First-principles data

compound  space group  system  functional  remark  isotropic ⁴⁵Sc hyperfine coupling a [MHz]  axial ⁴⁵Sc hyperfine coupling b (A∥ = a + 2b) [MHz]
monoclinic HfO2  P21/c  Sc on Hf's site next to Sc on Hf's site, charge -1, spin 1/2, about C1 symmetry, nucleus: Sc with 7 O at 2.06 to 2.26 Å, part of the defect, 2.14 Å from the atom with the most spin  DD-PBE0 on HSE06 geometries  transition-metal guests' couplings missed their lab check; this charge is never the stable one  -13.8  0.41
GaN  -  Ga vacancy adjacent to a Sc-for-Ga substitution (VGa–ScGa), charge -1, spin 1, about Cs symmetry, nucleus: Sc with 4 N at 1.97 to 2.16 Å, part of the defect, 4.56 Å from the atom with the most spin  r2SCAN on HSE06 geometries  transition-metal guests' couplings missed their lab check  -0.45  1.08
AlN  -  N interstitial adjacent to a Sc-for-Al substitution (N_{i}–Sc_{Al}), charge 0, spin 1/2, about Cs symmetry, nucleus: Sc with 6 N at 2.03 to 2.78 Å, part of the defect, 2.08 Å from the atom with the most spin  r2SCAN on HSE06 geometries  transition-metal guests' couplings missed their lab check  -15.6  0.72
monoclinic ZrO2  P21/c  O vacancy adjacent to a Sc-for-Zr substitution (VO–ScZr), charge 0, spin 1/2, on the O site with 3 Zr at a mean 2.09 Å, about C1 symmetry, nucleus: Sc with 6 O at 2.06 to 2.22 Å, part of the defect, 4.16 Å from the atom with the most spin  DD-PBE0 on HSE06 geometries  transition-metal guests' couplings missed their lab check  34.2  6.87
rutile GeO2  P42/mnm  Sc-for-Ge substitution (ScGe), charge 0, spin 1/2, about Cs symmetry, nucleus: Sc with 6 O at 1.96 to 2.16 Å, part of the defect, 2.16 Å from the atom with the most spin  PBEsol on HSE06 geometries  transition-metal guests' couplings missed their lab check  -5.81  0.11
4H-SiC  P63mc  Sc on Si's site next to interstitial O, 4H polytype, charge +1, spin 1, on the quasi-cubic site of Si, about C1 symmetry, nucleus: Sc with 1 O at 2.03 Å and 5 C at 2.08 to 2.63 Å, part of the defect, 2.48 Å from the atom with the most spin  DD-PBE0 on HSE06 geometries  transition-metal guests' couplings missed their lab check; the ground state is unsure; the orbital term is left out, and may be large  -14.4  14.9
MgO  -  Sc-for-Mg substitution adjacent to a B-for-Mg substitution (ScMg–BMg), charge +1, spin 1/2, about Cs symmetry, nucleus: Sc with 6 O at 2.04 to 2.19 Å, part of the defect, 3.45 Å from the atom with the most spin  PBEsol on HSE06 geometries  transition-metal guests' couplings missed their lab check  4.97  0.45